Calculated properties

- La2VNiO6 [R-3], +1% biaxial strain in the (0001) plane: r2SCAN meta-GGA (remark: not the ground state) ε⊥ (normal to the (0001) plane) -0.822 %
- rhombohedral Sc2SeTe2 [R3m, no. 160], biaxial ε∥ = -1.2%, (0001) plane: r²SCAN+rVV10 ε⊥ (normal to the (0001) plane) 0.691 %
- rhombohedral AuPtRh2Mg4 [R-3m, no. 166], biaxial ε∥ = +1%, (0001) plane: r2SCAN meta-GGA ε⊥ (normal to the (0001) plane) -0.538 %
- trigonal ordered Sn0.5Si0.375Ge0.125 [P3m1, no. 156], biaxial ε∥ = +0.75%, (0001) plane: HSE06 hybrid DFT ε⊥ (normal to the (0001) plane) -0.254 %
- CuO [R3m], +0.8% biaxial strain in the (0001) plane: r2SCAN meta-GGA ε⊥ (normal to the (0001) plane) -0.966 %
- Ga6AlAsSb6 [R3m], -2% biaxial strain in the (0001) plane: r2SCAN meta-GGA ε⊥ (normal to the (0001) plane) 0.946 %
- hexagonal niobium diselenide [P63/mmc, no. 194], biaxial ε∥ = -3%, (0001) plane: r²SCAN+D3(BJ) ε⊥ (normal to the (0001) plane) 1.439 %
- 6R-tantalum disulfide [R3m, no. 160], biaxial ε∥ = -3%, (0001) plane: r²SCAN+D3(BJ) ε⊥ (normal to the (0001) plane) 1.020 %
- rhombohedral Mo6Nb [R-3m, no. 166], biaxial ε∥ = +2.4%, (0001) plane: r2SCAN meta-GGA ε⊥ (normal to the (0001) plane) -2.152 %
- trigonal WV2N3 [P3, no. 143], biaxial ε∥ = -1%, (0001) plane: r2SCAN meta-GGA ε⊥ (normal to the (0001) plane) 0.521 %
- MgZn5Se2Te4 [P3m1], -2.4% biaxial strain in the (0001) plane: HSE06 hybrid DFT ε⊥ (normal to the (0001) plane) 1.453 %
- trigonal ordered WSe1.25Te0.75 [P3m1, no. 156], biaxial ε∥ = +1%, (0001) plane: r²SCAN+D3(BJ) ε⊥ (normal to the (0001) plane) -0.500 %
- rhombohedral Sn4Ge5Si5 [R3m, no. 160], biaxial ε∥ = -1%, (0001) plane: r2SCAN meta-GGA ε⊥ (normal to the (0001) plane) 0.413 %
- rhombohedral AlIn6As6P [R3m, no. 160], biaxial ε∥ = -3%, (0001) plane: HSE06 hybrid DFT ε⊥ (normal to the (0001) plane) 1.777 %
- HfVSn2S8 [P3m1], +1% biaxial strain in the (0001) plane: rev-vdW-DF2 ε⊥ (normal to the (0001) plane) -0.839 %
- Ga3AlTeSe3 [P3m1], +0.5% biaxial strain in the (0001) plane: HSE06+D3 ε⊥ (normal to the (0001) plane) -0.363 %
- VPt4Si5 [P3m1], +1.6% biaxial strain in the (0001) plane: r2SCAN meta-GGA ε⊥ (normal to the (0001) plane) -0.983 %
- trigonal MoCrCN [P3m1, no. 156], biaxial ε∥ = -2%, (0001) plane: GGA-PBEsol ε⊥ (normal to the (0001) plane) 1.010 %
- Pt5S3Se6Te [P3m1], +2.25% biaxial strain in the (0001) plane: r²SCAN+D3(BJ) ε⊥ (normal to the (0001) plane) -4.580 %
- trigonal Mg2BaP2O8 [P-3, no. 147], biaxial ε∥ = -2%, (0001) plane: HSE06 hybrid DFT ε⊥ (normal to the (0001) plane) 2.060 %
- rhombohedral Co2Fe2Mn3 [R3m, no. 160], biaxial ε∥ = -0.5%, (0001) plane: r2SCAN meta-GGA ε⊥ (normal to the (0001) plane) 0.221 %
- rhombohedral WNb2Hf2C5 [R3m, no. 160], biaxial ε∥ = -0.8%, (0001) plane: r2SCAN meta-GGA ε⊥ (normal to the (0001) plane) 0.497 %
- Ge3S2Te4 [P3m1], +0.5% biaxial strain in the (0001) plane: r²SCAN+rVV10 ε⊥ (normal to the (0001) plane) -0.417 %
- rhombohedral Ga5N2PAs2 [R3m, no. 160], biaxial ε∥ = -1.6%, (0001) plane: r2SCAN meta-GGA ε⊥ (normal to the (0001) plane) 0.793 %